Computed values

At the r²SCAN level, RbCd4P2Bi in R-3m shows a density of states within about 0.2 eV of the Fermi level of 0.095 states/eV per atom.